Computed values

crystal & symmetry & system & functional & result \\
\hline
ordered GaAs0.5Sb0.5 & - & film with its surfaces parallel to the (11-20) planes, film thickness ~8 Å, {110}-oriented with respect to the parent cubic axes, N in place of the outermost As & PBEsol+D3(BJ) & calculated direct gap Eg,dir 0.337 eV \\
In2CS & #156 & (11-20) surface, 3.8 Å thin film & GGA-PBEsol & ionization energy 5.17 eV \\
gallium selenide GaSe & - & two-dimensional crystal & revPBE+D3(BJ) & conduction band minimum below the vacuum level 3.32 eV \\
yttrium scandium aluminum nitride YScAlN3 & #47 & - & GGA-PBE & bulk modulus B0 184 GPa \\